{"compound": "barium lead sulfide BaPbS2", "space_group": "Pm", "system": "in the unit cell of BaSnS2", "method": "HSE06", "theoretical energy gap [eV]": 1.87}